Calculated properties

| Crystal | System | Method | Remark | ¹⁷O quadrupole coupling constant (C_Q) [MHz] | EFG asymmetry parameter η |
|---|---|---|---|---|---|
| amorphous InGaZnO4 (cooled at 3 K/ps) | O atom (neighbours Ga at 1.88 Å (which has 4 O), In at 2.13 Å (6 O), In at 2.15 Å (5 O); 2.44 Å from the defect) at an O vacancy holding one H (charge +1; as H on metal; the missing O was bonded to 3 In and 1 Zn; nearest metals In at 2.1 Å, In at 2.1 Å, In at 2.5 Å, Zn at 2.7 Å and Ga at 3.1 Å) | HSE06 on r²SCAN geometries | such values missed their lab check; a learned potential made the glass | 5.62 | 0.57 |